## Al1 Co1 Cu1 (F4̄3m, No. 216)
DFT (PBEsol) results
lattice constant a: 5.464 Å

## Zr3InN (Cmcm), C substituting for N, 1 in 6
r2SCAN meta-GGA results
lattice constant a: 3.389 Å
lattice constant b: 11.94 Å
lattice constant c: 9.216 Å
mean distance from the doped site to its 6 nearest neighbours: 2.299 Å
change in volume per atom: 0.526 %

## Te4O9 (R-3), Au substituting for Te (6-fold site), 1 in 8
r²SCAN+D3(BJ) results
remark: doubtful
lattice constant a: 9.334 Å
mean distance from the doped site to its 6 nearest neighbours: 2.007 Å
change in volume per atom: -0.844 %

## Fe9 Mo2 Sc1 (R3̄m, No. 166)
DFT (PBEsol) results
lattice constant a: 4.663 Å
lattice constant c: 22.86 Å

## Al4CO4 (Cmc21), Nb substituting for Al (site 3 of 3), 12.5% Nb
HSE06 hybrid DFT results
lattice constant a: 5.859 Å
lattice constant b: 8.532 Å
lattice constant c: 9.321 Å
mean distance from the doped site to its 4 nearest neighbours: 2.061 Å
change in volume per atom: 4.428 %

## ordered Ta₀.₅Nb₀.₅C (R3m, No. 160)
r2SCAN meta-GGA results
lattice constant a: 3.162 Å
lattice constant c: 62.00 Å

## NaCl-type tin(II) selenide, thallium replacing tin, 1-in-16 replacement
r2SCAN meta-GGA results
lattice constant a: 6.022 Å
mean distance from the doped site to its 6 nearest neighbours: 3.107 Å
change in volume per atom: 0.000 %

## As2 Ge1 Te4 (R3̄m, No. 166), sulfur replacing germanium, 1-in-4 replacement
r²SCAN+rVV10 results
lattice constant a: 4.094 Å
lattice constant c: 38.95 Å
mean distance from the doped site to its 6 nearest neighbours: 2.942 Å
change in volume per atom: -3.015 %

## Ag1 Ge4 La2 Pd3 (P4̄m2, No. 115)
r2SCAN meta-GGA results
lattice constant a: 4.396 Å
lattice constant c: 10.27 Å

## ordered GeS₀.₅Se₀.₅ (P3m1, No. 156), arsenic replacing sulfur (site 1 of 3), 1-in-12 replacement
DFT (PBEsol) results
lattice constant a: 3.826 Å
lattice constant c: 19.45 Å
mean distance from the doped site to its 6 nearest neighbours: 2.683 Å
change in volume per atom: -0.319 %

## Ag3 Cu1 (P4/nmm, No. 129), zinc replacing silver (site 3 of 3), 1-in-24 replacement
r2SCAN meta-GGA results
lattice constant a: 2.880 Å
lattice constant c: 15.18 Å
mean distance from the doped site to its 13 nearest neighbours: 2.810 Å
change in volume per atom: -0.658 %

## Pd1 Sc1 (Pm3̄m, No. 221), silver replacing palladium, 12.5% Ag doping
r2SCAN meta-GGA results
lattice constant a: 3.310 Å
change in volume per atom: 1.612 %

## In3 Sr4 Zn1 (P4/mmm, No. 123)
r2SCAN meta-GGA results
lattice constant a: 3.989 Å
lattice constant c: 16.35 Å
density: 4.853 g/cm³
mean distance to the nearest neighbour: 3.464 Å
shortest distance between two atoms: 3.407 Å

## tiemannite (mercury(II) selenide), phosphorus replacing mercury, 1-in-16 replacement
r2SCAN meta-GGA results
lattice constant a: 6.191 Å
mean distance from the doped site to its 4 nearest neighbours: 2.551 Å
change in volume per atom: 0.350 %

## ordered In₀.₅Al₀.₅P₀.₇₅As₀.₂₅ (Cm, No. 8)
r2SCAN meta-GGA results
lattice constant a: 13.50 Å
lattice constant b: 4.051 Å
lattice constant c: 7.018 Å

## Cr1 Nb1 Pt6 (P4/mmm, No. 123), molybdenum replacing chromium, 1-in-4 replacement
r2SCAN meta-GGA results
lattice constant a: 3.951 Å
lattice constant c: 7.883 Å
mean distance from the doped site to its 12 nearest neighbours: 2.780 Å
change in volume per atom: 0.437 %

## Li3ClI2 (Imm2), Br substituting for I, 1 in 10
HSE06 hybrid DFT results
lattice constant a: 4.301 Å
lattice constant b: 12.95 Å
lattice constant c: 5.988 Å
mean distance from the doped site to its 4 nearest neighbours: 2.567 Å
change in volume per atom: -1.787 %

## Ge1 O4 Ti1 (Pmc2₁, No. 26)
DFT (PBEsol) results
lattice constant a: 3.666 Å
lattice constant b: 8.571 Å
lattice constant c: 5.124 Å

## ordered Sn₀.₅Ge₀.₁Si₀.₄ (Cm, No. 8), arsenic replacing silicon (next to 4 Sn), 1-in-12 replacement
r2SCAN meta-GGA results
lattice constant a: 7.398 Å
lattice constant b: 21.32 Å
lattice constant c: 4.281 Å
mean distance from the doped site to its 4 nearest neighbours: 2.708 Å
change in volume per atom: 1.353 %

## As1 In3 P2 (P4̄m2, No. 115)
r2SCAN meta-GGA results
lattice constant a: 4.226 Å
lattice constant c: 17.90 Å

## ordered W₀.₂₅Mo₀.₇₅S₀.₇₅Te₁.₂₅ (Pm, No. 6), phosphorus replacing sulfur (site 1 of 3), 8.33% P doping
r²SCAN+rVV10 results
lattice constant a: 5.856 Å
lattice constant b: 3.407 Å
lattice constant c: 13.93 Å
mean distance from the doped site to its 3 nearest neighbours: 2.422 Å
change in volume per atom: -0.451 %

## Mo1 Nb2 Ru9 (P4/mmm, No. 123)
r2SCAN meta-GGA results
lattice constant a: 3.856 Å
lattice constant c: 11.59 Å

## Ni2 O1 Ti4 (Fd3̄m, No. 227), fluorine replacing oxygen, 1-in-4 replacement
r2SCAN meta-GGA results
lattice constant a: 11.32 Å
mean distance from the doped site to its 6 nearest neighbours: 2.191 Å
change in volume per atom: 1.123 %

## Al1 Cr1 Hf1 Ru1 (F4̄3m, No. 216)
DFT (PBEsol) results
lattice constant a: 6.226 Å
density: 9.867 g/cm³
mean distance to the nearest neighbour: 2.696 Å
shortest distance between two atoms: 2.696 Å